DFT results

Compound & Space group & Functional & Result & experiment \\
\hline
Li2MgHfO4 & I-4m2 & r²SCAN & crystallographic density D$_{x}$ 5.95 g/cm^3; ΔE vs. competing phases 13 meV per atom; atomisation energy per atom 5.81 eV per atom & - \\
SmCuP$_{2}$ & I4/mmm, no. 139 & r²SCAN & crystallographic density D$_{x}$ 6.51 g/cm^3; ΔE vs. competing phases 37 meV per atom; DOS(E$_{F}$) 0.19 per eV per atom & - \\
Al4SiC4 & Pnma & r²SCAN & crystallographic density D$_{x}$ 3.04 g/cm^3; atomisation energy per atom 5.70 eV per atom & Al4SiC4 (hexagonal, P63mc): density = 3.03 g/cm³ \\
Hf$_{3}$Ni$_{7}$ & P$\bar{1}$, no. 2 & r²SCAN & crystallographic density D$_{x}$ 11.82 g/cm^3; ΔE vs. competing phases 39 meV per atom; atomisation energy per atom 5.63 eV per atom; DOS(E$_{F}$) 0.60 per eV per atom & - \\